Computed values

At the SevenNet-l3i5 (machine-learned potential) level, Ta6Nb [C2/m] shows a bulk modulus of 194 GPa.
According to PET-OMat-S (machine-learned potential), VRu3Te6 [R-3] has a bulk modulus of 78 GPa.
At the PET-MAD-S 1.6 (machine-learned potential) level, B4PAs2Sb [Cm] shows a bulk modulus of 134 GPa.
According to SevenNet-l3i5 (machine-learned potential), Pt6Zn2PbSb3 [Pm] has a bulk modulus of 101 GPa.
At the SevenNet-0 (machine-learned potential) level, Cs2Na2Mg3CdSb4 [Cm] shows a bulk modulus of 17 GPa.
At the PET-OMat-S (machine-learned potential) level, V4Pd3AuNi16 [P-43m] shows a bulk modulus of 193 GPa.
At the EAM (force field) level, NiAu4 [I4/m] shows a bulk modulus of 167 GPa.
At the PET-OMat-S (machine-learned potential) level, Ti2RhSi2 [C2/m] shows a bulk modulus of 162 GPa.
According to GGA-PBEsol, MoNiB2 [Pnma] has a bulk modulus of 283 GPa.
At the SevenNet-0 (machine-learned potential) level, TaVPd10 [C2/m] shows a bulk modulus of 170 GPa.
According to GGA-PBEsol, AuCu2SiS4 [I-42m] has a bulk modulus of 93 GPa.
According to EAM (force field), Fe5Co4Ni [P4/m] has a bulk modulus of 175 GPa.